[r2SCAN] hexagonal Y3NiAl3Si2 [P-62m, no. 189]: electronic density of states at the Fermi level N(E_F) = 0.40 per eV per atom
[r2SCAN] hexagonal Sc4SnSbN2 [P-6m2, no. 187]: electronic density of states at the Fermi level N(E_F) = 0.52 per eV per atom
[r2SCAN] MoCo2Pt [I-4m2]: electronic density of states at the Fermi level N(E_F) = 0.52 per eV per atom
[r2SCAN] Ba8RhPd5 [I-4]: electronic density of states at the Fermi level N(E_F) = 0.61 per eV per atom
[r2SCAN+rVV10] La2AsTe [P4/mmm]: electronic density of states at the Fermi level N(E_F) = 0.38 per eV per atom
[r2SCAN] monoclinic Fe2Rh6Ir [C2/m, no. 12]: electronic density of states at the Fermi level N(E_F) = 1.05 per eV per atom
[r2SCAN+U] Na4FePtO6 [C2]: electronic density of states at the Fermi level N(E_F) = 0.49 per eV per atom
[r2SCAN] rhombohedral Sc4NiIr2 [R-3m, no. 166]: electronic density of states at the Fermi level N(E_F) = 0.51 per eV per atom
[r2SCAN] tetragonal Ta2Mn5AlB2 [P4/mbm, no. 127]: electronic density of states at the Fermi level N(E_F) = 0.37 per eV per atom
[r2SCAN] hexagonal Mg3IrPd2In3 [P-62m, no. 189]: electronic density of states at the Fermi level N(E_F) = 0.34 per eV per atom
[r2SCAN] tetragonal Y2ScIn2 [P4/mbm, no. 127]: electronic density of states at the Fermi level N(E_F) = 0.71 per eV per atom
[r2SCAN] Hf6CoTe2 [P-62m]: electronic density of states at the Fermi level N(E_F) = 0.48 per eV per atom